Simulation summary

- Zr2MoAg (space group P4/mmm, No. 123): RPA@r2SCAN energy of formation -0.06 eV/atom
- CdIn2S2Se2 (space group C2, No. 5): BLYP+D3(BJ) hole mass (harmonic mean over directions) 0.261 m_e
- CaInSiH (space group P3m1, No. 156): r²SCAN volume 19.9 Å³/atom
- MoNb4N5 (space group P-6m2, No. 187): HSE elastic constant C33 847.9 GPa, elastic constant C44 223.6 GPa, Poisson's ratio (Hill average) 0.225, longitudinal speed of sound in a polycrystal 8.963 km/s, transverse speed of sound in a polycrystal 5.341 km/s, elastic Debye temperature 804.0 K
- Ga6P2As3Sb (space group P-4m2, No. 115), +3% biaxial strain parallel to (001): HSE volume 23.7 Å³/atom
- HgBeZn2S2Se2 (space group P2, No. 3), sheared by +4.5% between the [001] and [010] axes: PET-MAD-S 1.6 (machine-learned potential) lowest optical phonon at the zone centre (negative if imaginary) 45.12 cm⁻¹
- Sc3Ir2Zn (space group P4/mmm): GGA-PBEsol (remark: doubtful) density of states within about 0.2 eV of the Fermi level 0.339 states/eV per atom
- CrCu5 (space group P4/mmm): MACE-MPA-0 (machine-learned potential) (remark: not the ground state) bulk modulus 126 GPa
- Te2Se (space group R3m, No. 160), -3% biaxial strain in (0001), no Poisson relaxation: rev-vdW-DF2 energy relative to the unstrained cell 15.62 meV/atom, mean in-plane stress, positive in tension -2.856 GPa
- Al3ScO6 (space group R-3): r2SCAN+D3(BJ) (remark: doubtful) hole mass (harmonic mean over directions) 3.627 m_e
- Mg2ScCu (space group P4mm, No. 99): WC density of states within about 0.2 eV of the Fermi level 0.598 states/eV per atom
- K3HF2 (space group Immm): GGA-PBEsol theoretical smallest direct gap 4.631 eV
- Li3VS2Se2 (space group Cmm2, No. 35): DFT-LDA mean electronic relative permittivity 3.483, long-wavelength refractive index (mean over directions) 1.866
- 2H-copper aluminum oxide (space group P63/mmc, No. 194), -4.5% uniaxial deformation along [1-100], cell otherwise fixed: MS-B86bl energy relative to the unstrained cell 21.71 meV/atom, uniaxial stress, positive in tension -15.20 GPa
- WAl2 (space group Cmcm, No. 63): MS-B86bl density of states within about 0.2 eV of the Fermi level 0.273 states/eV per atom
- Cd2ZnSe2Te (space group P3m1, No. 156): r2SCAN-L (remark: doubtful: it includes the strain energy of another functional's geometry) energy of formation -0.66 eV/atom
- ZnSiO3 (zinc metasilicate) (space group R3c, No. 161): r2SCAN+D3(BJ) lowest optical phonon at the zone centre (negative if imaginary) 98.75 cm⁻¹, mean electronic relative permittivity 3.712, long-wavelength refractive index (mean over directions) 1.927, birefringence (extraordinary less ordinary index) -0.026; vs observed: ZnSiO3 (amorphous): refractive index = 1.65 (at 589 nm)
- LiZnPO4 (lithium zinc phosphate) (space group I-4, No. 82): r²SCAN density 3.372 g/cm³, mean distance to the nearest neighbour 1.664 Å, lattice constant a 4.716 Å, lattice constant c 7.408 Å, mean distance from the O site to its first shell of neighbours 1.540 Å
- PdTeSe4 (space group P2/m, No. 10): HSE (remark: doubtful: the cell and its end members may not have kept one structure) energy of mixing from PdTe5 and PdSe5 in the P2/m structure -23.96 meV/atom
- HfZr2TiO8 (space group P-42m, No. 111), -0.5% biaxial strain parallel to (100): GW (G0W0 from r2SCAN) theoretical band gap 5.39 eV
- Sn5Si7 (space group P3m1, No. 156): r²SCAN energy of formation 0.19 eV/atom
- Cs2RbSbF6 (space group Fm-3m, No. 225): SOGGA energy of formation -2.59 eV/atom
- ScBiO3 (space group Cc, No. 9), +3% biaxial strain parallel to (001): GGA-PBEsol energy relative to the unstrained cell 11.07 meV/atom, mean in-plane stress, positive in tension 4.255 GPa
- CuIn2 (space group Fm-3m, No. 225): r2SCAN-L energy of formation -0.05 eV/atom
- Si5C (space group P3m1, No. 156), at 2 GPa: HSEsol (remark: without LO-TO splitting) top optical phonon 772 cm-1
- Sn2Ge2PAs3 (space group C2, No. 5): BLYP density of states within about 0.2 eV of the Fermi level 0.254 states/eV per atom
- ordered Ta0.5Nb0.5Mo4 (space group Cmmm, No. 65): MACE-MPA-0 (machine-learned potential) lowest optical phonon at the zone centre (negative if imaginary) 110.2 cm⁻¹
- Ba2LaTaO6 (space group C2/m, No. 12): DSH theoretical smallest direct gap 6.434 eV
- Ge2BiSbSe5 (space group Cm, No. 8), +1% uniaxial strain parallel to [100]: SevenNet-0 (machine-learned potential) volume 28.4 Å³/atom
- MgGa2SeS2Te (space group P1, No. 1): r²SCAN static permittivity 8.8
- In3ScAl2Sb6 (space group Pmm2, No. 25): N12 hole mass (harmonic mean over directions) 0.134 m_e
- V3W2 (space group R-3m): GGA-PBEsol lowest optical phonon at the zone centre (negative if imaginary) 156.8 cm⁻¹